formula, system, functional, remark, bond length averaged over the stretching bonds [Å]
amorphous SiO2 with 4.1 OH/nm², "band of the O-H stretch of weakly hydrogen-bonded OH bonded to Si (one mode per cell) at the reacting site after the step O-H* + O-Ru(EtCp)* → (O)2Ru* + EtCpH (earlier: Ru(EtCp)(dmpd) binds at O-H and loses dmpd as Hdmpd; dmpd = 2,4-dimethylpentadienyl), supercell cross-section 1.5 nm²", rev-vdW-DF2, "one small patch, and a learned potential made the glass; the product may have lower forms", 0.973